| Compound | Symmetry | Functional | Largest long-lived d-shell local moment in the paramagnetic state [μB] | Largest unscreened (instantaneous) d-shell local moment [μB] |
|---|---|---|---|---|
| NaAgLiRhH$_{6}$ | F$\bar{4}$3m, No. 216 | PBEsol+DMFT | 0.023 | 1.059 |